Crystal & Method & Remark & Result \\
\hline
Sn–As–Sb–Se glass (8 at.% Sn, 18 at.% As, 11 at.% Sb and 63 at.% Se) & r2SCAN+rVV10 & a learned potential made the glass & isochoric specific heat capacity from harmonic phonons at 100 K 0.211 J/g·K; isochoric specific heat capacity from harmonic phonons at 150 K 0.247 J/g·K; isochoric specific heat capacity from harmonic phonons at 200 K 0.264 J/g·K; isochoric specific heat capacity from harmonic phonons at 250 K 0.272 J/g·K; isochoric specific heat capacity from harmonic phonons at 300 K 0.277 J/g·K; isochoric specific heat capacity from harmonic phonons at 400 K 0.283 J/g·K \\
zinc indium silicon oxide glass (In/(Zn+In+Si) = 0.29, Si/(Zn+In+Si) = 0.19) & r2SCAN+rVV10 & a learned potential made the glass & isochoric specific heat capacity from harmonic phonons at 500 K 0.549 J/g·K; isochoric specific heat capacity from harmonic phonons at 600 K 0.568 J/g·K \\
lanthanum tellurium oxide glass (La/(La+Te) = 0.31) & r2SCAN+rVV10 & a learned potential made the glass & isochoric specific heat capacity from harmonic phonons at 500 K 0.402 J/g·K; isochoric specific heat capacity from harmonic phonons at 600 K 0.413 J/g·K \\
Si₀.₈₆₃N₀.₁₃₈:H glass (20 at.% H, mass density 2.355 g cm⁻³) & r2SCAN+rVV10 & a learned potential made the glass & isochoric specific heat capacity from harmonic phonons at 100 K 0.283 J/g·K; isochoric specific heat capacity from harmonic phonons at 150 K 0.452 J/g·K; isochoric specific heat capacity from harmonic phonons at 200 K 0.591 J/g·K; isochoric specific heat capacity from harmonic phonons at 250 K 0.699 J/g·K; isochoric specific heat capacity from harmonic phonons at 300 K 0.781 J/g·K; isochoric specific heat capacity from harmonic phonons at 400 K 0.891 J/g·K \\
amorphous Si72Al28 oxynitride with 51% N & r2SCAN+rVV10 & a learned potential made the glass & isochoric specific heat capacity from harmonic phonons at 500 K 0.973 J/g·K; isochoric specific heat capacity from harmonic phonons at 600 K 1.04 J/g·K \\
HfAlON glass (22.4 at.% Hf, 19 at.% Al, 29.3 at.% O and 29.3 at.% N) & r2SCAN+rVV10 & a learned potential made the glass & isochoric specific heat capacity from harmonic phonons at 100 K 0.124 J/g·K; isochoric specific heat capacity from harmonic phonons at 150 K 0.190 J/g·K; isochoric specific heat capacity from harmonic phonons at 200 K 0.247 J/g·K; isochoric specific heat capacity from harmonic phonons at 250 K 0.292 J/g·K; isochoric specific heat capacity from harmonic phonons at 300 K 0.327 J/g·K; isochoric specific heat capacity from harmonic phonons at 400 K 0.373 J/g·K \\
hafnium lanthanum aluminum yttrium oxide glass (La/(Hf+La+Al+Y) = 0.26, Al/(Hf+La+Al+Y) = 0.24, Y/(Hf+La+Al+Y) = 0.17) & r2SCAN+rVV10 & a learned potential made the glass & isochoric specific heat capacity from harmonic phonons at 100 K 0.152 J/g·K; isochoric specific heat capacity from harmonic phonons at 150 K 0.225 J/g·K; isochoric specific heat capacity from harmonic phonons at 200 K 0.282 J/g·K; isochoric specific heat capacity from harmonic phonons at 250 K 0.324 J/g·K; isochoric specific heat capacity from harmonic phonons at 300 K 0.354 J/g·K; isochoric specific heat capacity from harmonic phonons at 400 K 0.393 J/g·K \\
indium tin tungsten oxide glass (Sn/(In+Sn+W) = 0.24, W/(In+Sn+W) = 0.14) & r2SCAN+rVV10 & a learned potential made the glass & isochoric specific heat capacity from harmonic phonons at 500 K 0.410 J/g·K; isochoric specific heat capacity from harmonic phonons at 600 K 0.422 J/g·K \\
IGTO glass (In:Sn:Ga = 75:15:10) & r2SCAN+rVV10 & a learned potential made the glass & isochoric specific heat capacity from harmonic phonons at 100 K 0.165 J/g·K; isochoric specific heat capacity from harmonic phonons at 150 K 0.240 J/g·K; isochoric specific heat capacity from harmonic phonons at 200 K 0.298 J/g·K; isochoric specific heat capacity from harmonic phonons at 250 K 0.340 J/g·K; isochoric specific heat capacity from harmonic phonons at 300 K 0.370 J/g·K; isochoric specific heat capacity from harmonic phonons at 400 K 0.407 J/g·K \\
titanium aluminum oxide glass (Al/(Ti+Al) = 0.47) & r2SCAN+rVV10 & a learned potential made the glass & isochoric specific heat capacity from harmonic phonons at 100 K 0.228 J/g·K; isochoric specific heat capacity from harmonic phonons at 150 K 0.390 J/g·K; isochoric specific heat capacity from harmonic phonons at 200 K 0.526 J/g·K; isochoric specific heat capacity from harmonic phonons at 250 K 0.634 J/g·K; isochoric specific heat capacity from harmonic phonons at 300 K 0.716 J/g·K; isochoric specific heat capacity from harmonic phonons at 400 K 0.826 J/g·K \\
IGTO glass (In:Ga:Sn = 48:36:16) & r2SCAN+rVV10 & a learned potential made the glass & isochoric specific heat capacity from harmonic phonons at 500 K 0.464 J/g·K; isochoric specific heat capacity from harmonic phonons at 600 K 0.479 J/g·K \\
zirconium tantalum oxide glass (Ta/(Zr+Ta) = 0.47) & r2SCAN+rVV10 & a learned potential made the glass & isochoric specific heat capacity from harmonic phonons at 500 K 0.423 J/g·K; isochoric specific heat capacity from harmonic phonons at 600 K 0.438 J/g·K \\
glassy Fe–Ni–Hf (46 at.% Fe, 38 at.% Ni and 16 at.% Hf) & r2SCAN meta-GGA & a learned potential made the glass & isochoric specific heat capacity from harmonic phonons at 500 K 0.318 J/g·K; isochoric specific heat capacity from harmonic phonons at 600 K 0.320 J/g·K \\
titanium zirconium oxide glass (Ti₀.₆₁Zr₀.₃₉O₂) & r2SCAN+rVV10 & a learned potential made the glass & isochoric specific heat capacity from harmonic phonons at 500 K 0.683 J/g·K; isochoric specific heat capacity from harmonic phonons at 600 K 0.708 J/g·K \\
amorphous Si66Mg34 oxide & r2SCAN+rVV10 & a learned potential made the glass & isochoric specific heat capacity from harmonic phonons at 500 K 1.00 J/g·K; isochoric specific heat capacity from harmonic phonons at 600 K 1.06 J/g·K \\
SiC glass (atomic ratio Si:C = 67:33, mass density 2.376 g cm⁻³) & r2SCAN+rVV10 & a learned potential made the glass & isochoric specific heat capacity from harmonic phonons at 100 K 0.228 J/g·K; isochoric specific heat capacity from harmonic phonons at 150 K 0.406 J/g·K; isochoric specific heat capacity from harmonic phonons at 200 K 0.553 J/g·K; isochoric specific heat capacity from harmonic phonons at 250 K 0.668 J/g·K; isochoric specific heat capacity from harmonic phonons at 300 K 0.754 J/g·K; isochoric specific heat capacity from harmonic phonons at 400 K 0.870 J/g·K \\